First-principles data

Cu2MgO4 (C2/m) / r2SCAN+rVV10 / volume 10.0 Å³ per atom
Li3Fe3Te2O12 (P2) / r²SCAN / volume 10.3 Å³ per atom
potassium hexafluoroniobate (Fm-3m) / r²SCAN / density 2.17 g/cm³ / energy above competing phases 13 meV/atom / cohesive energy 4.96 eV/atom
VBeGe (P6_3/mmc) / r²SCAN / volume 12.3 Å³ per atom
lithium hydrogen difluoride (P3_221) / HSE / computed least direct gap 9.92 eV / density 1.66 g/cm³ / energy above competing phases 19 meV/atom; vs expt.: LiHF2 (R-3m): density = 2.22 g/cm³
Li2Ag4(CO3)3 (P1) / r2SCAN+D4 / computed band gap 1.37 eV
CsRe2P2 (I4/mmm) / r²SCAN / volume 22.6 Å³ per atom
Cs4SrCdSe4 (I222) / HSE06 under pressure (with r2SCAN+rVV10's cells and pressures) / least direct HSE06 gap's slope with the logarithm of the volume -3.21 eV
NaCo2RuO6 (R-3) / r2SCAN+rVV10 / density 4.78 g/cm³ / cohesive energy 4.86 eV/atom
CsAgHgSe2 (Cmme) / r²SCAN / electronic permittivity by r2SCAN 6.80
Sr4FeOS4 (P6_3mc) / r²SCAN / magnetic moment 0.00 μB per atom
anti-La2O3-type Mg3Sb2 / HSEsol / computed band gap 0.60 eV; vs expt.: band gap = 0.82 eV (hexagonal)
Sc2OsRh (Fm-3m) / r²SCAN / density 9.67 g/cm³ / cohesive energy 6.15 eV/atom / states at Fermi level 0.48 per eV per atom
La2Rh2Bi (P6_3/mmc) / r²SCAN / formation energy -0.76 eV per atom
Ni2BeH (I4mm) / r²SCAN / formation energy -0.18 eV per atom
USiO5 (P4/n) / r²SCAN / density 5.94 g/cm³ / cohesive energy 6.55 eV/atom
spinel LiCrGeO4 (Imma) / r2SCAN+U / largest atomic moment 2.43 μB / magnetisation 0.00 T / lead of parallel spins over the best other order -12 meV per magnetic atom
CaBe2Si2 (I4/mmm) / r²SCAN / formation energy -0.26 eV per atom
RbMnAs (P4/nmm) / HSE / magnetic moment 0.00 μB per atom
double perovskite LiLa2TaO6 / r²SCAN / computed band gap 4.47 eV
Na3AlN2 (Ibam) / GGA-PBE / density 2.37 g/cm³ / energy above competing phases 141 meV/atom / cohesive energy 3.21 eV/atom
Sr2HfTiO6 (Pc) / r²SCAN / density 6.43 g/cm³ / energy above competing phases 11 meV/atom / cohesive energy 6.71 eV/atom
barium hexafluorotitanate (Fm-3m) / HSE / magnetic moment 0.00 μB per atom
Na2CdO2 (Pbcn) / r²SCAN / density 4.34 g/cm³ / energy above competing phases 8 meV/atom / cohesive energy 3.12 eV/atom
MgCdB2O5 (Pc) / r²SCAN / volume 10.3 Å³ per atom
Cs2AgMnCl6 (I4/mmm) / r2SCAN+U / magnetic moment 0.40 μB per atom
V4Os2BeSi (P1) / r²SCAN / formation energy -0.44 eV per atom
CsAuHg (F-43m) / GGA-PBE / density 5.51 g/cm³ / cohesive energy 1.40 eV/atom
AuVF7 (C2/m) / r2SCAN+U / magnetic moment 0.00 μB per atom
Ca4BiBr5 (Cmmm) / r2SCAN+rVV10 / computed band gap 1.81 eV
Cs3AgTe2 (R-3c) / r²SCAN / volume 53.6 Å³ per atom
Ra2BaPtPo2 (P-3m1), compare: mixture / GGA-PBEsol / volume in PBEsol 41.37 Å³ per atom / formation energy in PBEsol -1.102 eV per atom